DFT results

## (11-20) PbVAsO6 surface (space group P312), 10.0 Å slab
DFT-r2SCAN results
surface energy: 0.4 J/m2

## Sr4CaO5 (space group I4/m), (110) surface, 22.6 Å film
r2SCAN-L results
remark: doubtful: it includes the strain energy of another functional's geometry
surface energy: 1.0 J/m2

## (100) Y8RuCu2 surface (space group C2/m), 8.1 Å slab
DFT-HSE06 results
remark: doubtful: it includes the strain energy of another functional's geometry
surface energy: 1.2 J/m2

## Hf3N (space group P6322), (11-20) surface, 13.8 Å film
DFT-HSE06 results
remark: doubtful: it includes the strain energy of another functional's geometry
surface energy: 2.9 J/m2

## (010) W2Mo13 surface (space group P-1), 12.8 Å slab
EAM (force field) results
remark: doubtful: a label or description may not fit the structure that was computed
surface energy: 2.5 J/m2

## (010) Ba2YS3 surface (space group C2/m), 12.6 Å slab
DFT-HSE06 results
remark: doubtful: it includes the strain energy of another functional's geometry
surface energy: 0.9 J/m2

## PaO2 (space group Fm-3m), (110) surface, 9.5 Å film
DFT-HSE06 results
remark: doubtful: it includes the strain energy of another functional's geometry
surface energy: 1.4 J/m2

## (10-11) V4Cr surface (space group R-3m), 13.8 Å slab
r2SCAN+rVV10 results
surface energy: 3.4 J/m2

## (110) Sr2RuH6 surface (space group Fm-3m), 8.0 Å slab
DFT-PBEsol results
surface energy: 0.8 J/m2

## (110) MgHfPtZn surface (space group F-43m), 4.5 Å slab
r2SCAN+D3(BJ)+SOC results
remark: doubtful: it includes the strain energy of another functional's geometry
surface energy: 1.8 J/m2

## (11-20) B2PSb surface (space group R3m), 6.9 Å slab
vdW-DF-cx results
remark: doubtful: it includes the strain energy of another functional's geometry
surface energy: 1.4 J/m2

## (110) Ca3Pd2Ag surface (space group P4/mmm), 10.0 Å slab
optB86b-vdW results
remark: doubtful: it includes the strain energy of another functional's geometry
surface energy: 0.8 J/m2

## MgCdHg3S5 (space group R3m), (11-20) surface, 8.3 Å film
r2SCAN+D3(BJ) results
surface energy: 0.5 J/m2

## (100) La2Ni3Si2 surface (space group C2/m), 9.5 Å slab
DFT-PBEsol results
surface energy: 1.3 J/m2

## (11-20) PbSnSSe surface (space group R3m), 6.3 Å slab
DFT-HSE06 results
remark: doubtful: the cells may differ in a second way, such as a distortion that only some of them made, so their differences needn't come from the stated change
surface energy: 0.4 J/m2

## Ga4AlAs5 (space group Imm2), (100) surface, 4.0 Å film
MACE-MPA-0 (machine-learned potential) results
surface energy: 0.6 J/m2